DFT results

| Formula | Symmetry | Method | Result |
|---|---|---|---|
| Zr6NiBi2 | P-62m | r²SCAN | quadrupole coupling size (Bi) 49.5 MHz; highest NQR line (Bi) 8.26 MHz |
| Ga2PtZr | #63 | r²SCAN | quadrupole coupling size (Ga) 11.6 MHz; highest NQR line (Ga) 5.97 MHz |
| Bi2NiOsZr2 | #122 | r²SCAN | quadrupole coupling size (Ni) 1.13 MHz; highest NQR line (Ni) 0.563 MHz; field gradient Vzz (Bi) 5.06 ×10²¹ V/m²; field gradient's asymmetry (Bi) 0.81; quadrupole coupling size (Bi) 51.6 MHz; highest NQR line (Bi) 8.12 MHz |
| Cu3Mn4O12Th | #204 | r2SCAN+U | quadrupole coupling size (Mn) 7.00 MHz; highest NQR line (Mn) 2.10 MHz; field gradient Vzz (Th) 0.00 ×10²¹ V/m²; field gradient Vzz (O) -7.21 ×10²¹ V/m²; field gradient's asymmetry (O) 0.93; quadrupole coupling size (O) 4.46 MHz |